β-Si3N4(0001) with 6.0 NH2 and 6.0 NH per nm², band of the scissor of NH2 bonded to Hf and Si (3 modes per cell) at the reacting site before the step N-HfCl3* + NH3 → N-HfCl2(NH2)* + HCl (earlier: HfCl4 binds at N-H and loses Cl as HCl), 1.5 nm² cell | rev-vdW-DF2 (remark: such values missed their lab check in r2SCAN+rVV10) | intensity-weighted harmonic frequency ΣI_iω_i/ΣI_i: 1520 1/cm
diamond cubic Si, Sn_Si-N_i pair, charge -1, Cs symmetry, local vibrational mode: the highest of 3 | HSE06 at r2SCAN's lattice | ω_harm (64-site cell, 1 k-point): 930 1/cm
gaseous GeS2⁻, doublet, anion of: germanium disulfide | ωB97X-D3(BJ) | ω_harm (mode 1 of 3, numbered by increasing wavenumber): 160 1/cm | ω_harm (mode 2 of 3, numbered by increasing wavenumber): 454 1/cm | ω_harm (mode 3 of 3, numbered by increasing wavenumber): 517 1/cm
monoclinic HfO2 in P21/c, Sn on Hf's site next to interstitial N, charge +2, C1 symmetry, local vibrational mode: the highest of 2 | RPBE at r2SCAN's lattice (remark: its lab check passed, but had no case like this) | harmonic vibrational frequency: 1079 1/cm
alpha-cristobalite SiO2 (101) surface carrying 4.9 × 10¹⁴ single silanols/cm², band of the C-C stretch of CH bonded to two C and Hf (the higher in wavenumber of 2 such; 2 modes per cell) at the reacting site before the step O-Hf(C5H5)(NMe2)2* → O-HfH(C5H5)(NMe2)* + MeN=CH2 (earlier: HfCp(NMe2)3 binds at O-H and loses NMe2 as HNMe2), 1.6 nm² cell | r2SCAN+rVV10 (remark: such values missed their lab check in r2SCAN+rVV10) | intensity-weighted harmonic frequency ΣI_iω_i/ΣI_i: 1394 1/cm | harmonic freq. (deuterated, H → D): 1365 1/cm
NH2/NH3-terminated GaN(0001) (3:1 ratio, all surface Ga atoms capped), band of the antisymmetric N-H stretch of weakly hydrogen-bonded NH2 bonded to Ga (the higher in wavenumber of 2 such; 3 modes per cell), 1.0 nm² cell | GGA-PBEsol (remark: the slab has an unscreened polarization field) | intensity-weighted harmonic frequency ΣI_iω_i/ΣI_i: 3447 1/cm
clean AlAs(110), band of the As-H stretch of AsH bonded to three Al (one mode per cell) at the reacting site after the step AsH2C(CH3)3(g) → AsHC(CH3)3* + H* (at two bonded surface atoms (bare Al and bare As)), 1.4 nm² cell | rev-vdW-DF2 (remark: the product may have lower forms) | harmonic frequency: 2091 1/cm
4H-SiC in P6_3mc, Al_Si-F_i pair, 4H polytype, charge 0, Cs symmetry, local vibrational mode: the highest of 4, mainly a stretch of C-F | HSE06 at r2SCAN's lattice (remark: may lie within the host's longitudinal optical band) | harmonic vibrational frequency: 1022 1/cm
bare Ru(0001) surface, band of the bend of NH bonded to N and two Ru (the higher in wavenumber of 2 such; one mode per cell) at the reacting site after the step N2H4 → NHNH2* + H* (N2H4 dissociates at a bond to H), 1.0 nm² cell | r2SCAN+rVV10 (remark: such values missed their lab check in r2SCAN+rVV10; the product may have lower forms) | harmonic frequency: 1331 1/cm | harmonic freq. (deuterated, H → D): 1037 1/cm
rocksalt MgO, B_Mg-Na_Mg pair, charge 0, Cs symmetry, local vibrational mode: the highest of 4 | HSE06 at r2SCAN's lattice (remark: its lab check passed, but had no case like this) | harmonic vibrational frequency: 1218 1/cm
otherwise H-passivated (110) surface of Ge, band of the rock of CH3 bonded to Si (mixed with the wag of SiH2 bonded to C and Ge; 2 modes per cell) at the reacting site after the step SiH3CH3(g) → SiH2CH3* + H* (at two bonded surface atoms (bare Ge and bare Ge)), 1.4 nm² cell | r2SCAN+rVV10 (remark: the product may have lower forms) | intensity-weighted harmonic frequency ΣI_iω_i/ΣI_i: 861 1/cm | harmonic freq. (deuterated, H → D): 670 1/cm
β-Ga2O3 in C2/m, C on O's site next to interstitial H, charge -1, at a 3-fold site of O, Cs symmetry, local vibrational mode: the 2nd highest of 4, a bend or wag of H across its bond to C | HSE06 at r2SCAN's lattice | harmonic vibrational frequency: 945 1/cm
wurtzite AlN, V_N-H_i pair, charge 0, Cs symmetry, local vibrational mode: the 2nd highest of 3, a bend or wag of H across its bonds to Al and Al | PBEsol at r2SCAN's lattice | harmonic vibrational frequency: 1139 1/cm
gaseous NbCl2, name: niobium dichloride | ωB97X-D3(BJ) | ω_harm (mode 1 of 3, numbered by increasing wavenumber): 40 1/cm | ω_harm (mode 2 of 3, numbered by increasing wavenumber): 368 1/cm | ω_harm (mode 3 of 3, numbered by increasing wavenumber): 430 1/cm
wurtzite ZnO in P6_3mc, Mg_Zn-H_i pair, charge +1, Cs symmetry, local vibrational mode: the 5th highest of 7 found about its light atoms, in a phonon gap | r²SCAN (remark: its lab check passed, but had no case like this) | harmonic vibrational frequency: 343 1/cm | harmonic wavenumber ν̃ of the ²⁶Mg-labelled defect (²⁶Mg replacing ²⁴Mg): 342 1/cm | harmonic LVM frequency with one ¹⁶O located 0.97 Å from the defect H replaced by ¹⁸O: 333 1/cm
gaseous POCl2⁻, singlet, anion of: dichlorooxophosphorus | ωB97X-D3(BJ) | ω_harm (mode 1 of 6, numbered by increasing wavenumber): 153 1/cm | ω_harm (mode 2 of 6, numbered by increasing wavenumber): 230 1/cm | ω_harm (mode 3 of 6, numbered by increasing wavenumber): 288 1/cm | ω_harm (mode 4 of 6, numbered by increasing wavenumber): 366 1/cm | ω_harm (mode 5 of 6, numbered by increasing wavenumber): 436 1/cm | ω_harm (mode 6 of 6, numbered by increasing wavenumber): 1238 1/cm
hydroxylated α-Al2O3(0001) slab bearing 15.3 bridging OH per square nanometer of surface, band of the antisymmetric deformation of CH3 bonded to Si (6 modes per cell) at the reacting site after the step O-H* + SiMe3Cl → O-SiMe3* + HCl, 1.4 nm² cell | GGA-PBEsol (remark: such values missed their lab check in r2SCAN+rVV10; the product may have lower forms) | intensity-weighted harmonic frequency ΣI_iω_i/ΣI_i: 1403 1/cm
m-ZrO2, H_i-O_i pair, charge -1, C1 symmetry, local vibrational mode: the 3rd highest of 3, a bend or wag of H across its bond to O | r²SCAN (remark: may lie within the host's longitudinal optical band) | harmonic vibrational frequency: 838 1/cm | harmonic vibrational frequency with ¹⁸O substituted for ¹⁶O at the defect O atom: 833 1/cm
molybdenite (MoS2) in P6_3/mmc, F_S-H_i pair, 2H polytype, at the measured lattice, charge 0, Cs symmetry, local vibrational mode: the highest of 3, mainly a stretch of Mo-H | r²SCAN | harmonic vibrational frequency: 2102 1/cm | harmonic LVM frequency ω after D-for-H substitution at the defect: 1494 1/cm
bixbyite In2O3, Hf_In-O_i pair, charge +1, C1 symmetry, local vibrational mode: the 2nd highest of 2, an asymmetric Hf-O-In stretch | r²SCAN (remark: its lab check passed, but had no case like this; may lie within the host's longitudinal optical band) | harmonic vibrational frequency: 663 1/cm | harmonic vibrational frequency with ¹⁸O substituted for ¹⁶O at the defect O atom: 651 1/cm | vibrational frequency in the harmonic approximation with one nearby O labelled as ¹⁸O rather than ¹⁶O: 657 1/cm
gaseous BOCl, name: chlorooxoboron | ωB97X-D3(BJ) | ω_harm (mode 1 of 4, numbered by increasing wavenumber): 423 1/cm | ω_harm (mode 2 of 4, numbered by increasing wavenumber): 425 1/cm | ω_harm (mode 3 of 4, numbered by increasing wavenumber): 698 1/cm | ω_harm (mode 4 of 4, numbered by increasing wavenumber): 2045 1/cm
gaseous BiOF, name: fluorooxobismuth | ωB97X-D3(BJ) | ω_harm (mode 1 of 3, numbered by increasing wavenumber): 220 1/cm | ω_harm (mode 2 of 3, numbered by increasing wavenumber): 559 1/cm | ω_harm (mode 3 of 3, numbered by increasing wavenumber): 860 1/cm
Si0.5Ge0.5(100)-(2×1), with one H on each dimer atom, band of the Si-H stretch of SiH bonded to three Ge (one mode per cell) at the reacting site before the step Si-H* + SiMe3(NMe2) → Si-SiMe3* + HNMe2, 1.2 nm² cell | rev-vdW-DF2 (remark: one random arrangement of the alloy) | harmonic frequency: 2080 1/cm
gaseous ZnHI⁺, doublet, cation of: hydridoiodozinc | ωB97X-D3(BJ) | ω_harm (mode 1 of 4, numbered by increasing wavenumber): 199 1/cm | ω_harm (mode 2 of 4, numbered by increasing wavenumber): 310 1/cm | ω_harm (mode 3 of 4, numbered by increasing wavenumber): 331 1/cm | ω_harm (mode 4 of 4, numbered by increasing wavenumber): 2046 1/cm